First-principles data

[r2SCAN] MgCdB4H16 in Cmm2 (remark: doubtful: the cell and its end members may not have kept one structure): alloy formation enthalpy from the P42nm parent compounds MgB2H8 and CdB2H8 = 0.348 meV/atom